vacant O site near the boundary between non-crystalline ZrO2 and non-crystalline Al2O3, 4.2 Å into the amorphous ZrO2 from interface 1, at a site bonded to 3 Zr by DFT-HSE06 (remark: one site in one model; shallow levels aren't counted; a nearby site is lower; a lower state of another sort isn't counted; a lower structure may be missing) => thermodynamically stable charge state with EF at the valence band maximum of amorphous ZrO2 2 e, stable charge state at the CBM of amorphous ZrO2 -2 e